DFT results

trigonal Au2NiSb6(11-20) slab (#162), 10.2 Å thick
functional: optB88-vdW
DOS within ~0.2 eV of EF: 0.503 states/eV per atom

orthorhombic Co5Ta (#65)
functional: HSE06
DOS within ~0.2 eV of EF: 0.289 states/eV per atom
spin polarisation of the electronic states near the Fermi level: 16.47 %
largest single-site spin moment (m_max): 1.782 Bohr magnetons

orthorhombic Cr4N (#43)
functional: LDA
DOS within ~0.2 eV of EF: 1.069 states/eV per atom

hexagonal Zr2Hf(11-20) slab (#191), 9.9 Å thick
functional: LDA (VWN)
DOS within ~0.2 eV of EF: 1.393 states/eV per atom

tetragonal Co2NbMg (#123)
functional: HSE06
DOS within ~0.2 eV of EF: 0.330 states/eV per atom
spin polarisation of the electronic states near the Fermi level: -0.92 %
largest single-site spin moment (m_max): 1.470 Bohr magnetons

tetragonal LaMg4Ba3(110) slab (#123), 5.9 Å thick
functional: r2SCAN
DOS within ~0.2 eV of EF: 1.250 states/eV per atom

orthorhombic InMg2Ba6(100) slab (#69), 6.1 Å thick
functional: r2SCAN+SOC
DOS within ~0.2 eV of EF: 1.010 states/eV per atom

ZnAuNi2, (100) film, about 8 Å thick, orientation given in the ordered crystal's axes, with silver in place of the outermost gold
functional: r2SCAN
remark: doubtful: the cells may be in different spin or electronic states, so their differences needn't come from the stated change
DOS within ~0.2 eV of EF: 0.688 states/eV per atom

HfAg, (001) film, about 13 Å thick, with Ta for the outermost Hf
functional: HSE06
DOS within ~0.2 eV of EF: 0.502 states/eV per atom

tetragonal USiS(100) slab (#129), 5.6 Å thick
functional: LDA
DOS within ~0.2 eV of EF: 2.224 states/eV per atom
spin polarisation of the electronic states near the Fermi level: 61.90 %
largest single-site spin moment (m_max): 1.591 Bohr magnetons

orthorhombic ZnTiZr4 (#65)
functional: PBEsol
DOS within ~0.2 eV of EF: 1.226 states/eV per atom
shear modulus (VRH average): 30.92 GPa
isotropic Young's modulus in the Voigt–Reuss–Hill (VRH) scheme: 84.20 GPa
Poisson's ratio (Hill): 0.361
polycrystalline longitudinal sound velocity: 4.611 km/s
polycrystalline shear wave velocity: 2.148 km/s

rhombohedral ordered Sr0.375Ca0.625 (#166)
functional: optB88-vdW
DOS within ~0.2 eV of EF: 1.203 states/eV per atom